{"formula": "Cs2LiPdI5", "sg": "P4/mmm, tetragonal", "xc": "r²SCAN+rVV10", "magnetic moment [μB per atom]": 0.00}
{"formula": "NbZnGa2", "sg": "I4/mmm, tetragonal", "xc": "r²SCAN", "magnetic moment [μB per atom]": 0.00}
{"formula": "Na2SnAs2", "sg": "P-4m2, tetragonal", "xc": "r²SCAN+rVV10", "magnetic moment [μB per atom]": 0.00}
{"formula": "anti-Th3P4-type La4Sb3", "xc": "r²SCAN+rVV10", "magnetic moment [μB per atom]": 0.00}
{"formula": "LiNbWO6", "sg": "P-421m", "xc": "r²SCAN", "magnetic moment [μB per atom]": 0.00}
{"formula": "plutonium(III) chloride (PuCl3)", "sg": "P63/m, hexagonal", "xc": "r²SCAN", "magnetic moment [μB per atom]": 1.25}
{"formula": "ScMo2B6", "sg": "R-3m, rhombohedral", "xc": "PBEsol", "magnetic moment [μB per atom]": 0.00}
{"formula": "GaSiP", "sg": "Imm2, orthorhombic", "xc": "HSE06", "magnetic moment [μB per atom]": 0.00}
{"formula": "NaBCNH3", "sg": "P-3m1, trigonal", "xc": "HSE06", "magnetic moment [μB per atom]": 0.00}
{"formula": "CaPd2In", "sg": "Fm-3m, cubic", "xc": "r²SCAN", "magnetic moment [μB per atom]": 0.00}
{"formula": "WMo2Te2O15", "sg": "P1, triclinic", "xc": "r²SCAN", "magnetic moment [μB per atom]": 0.00}
{"formula": "Hg3AsSe4Br", "sg": "P63mc, hexagonal", "xc": "HSE06+D3", "magnetic moment [μB per atom]": 0.00}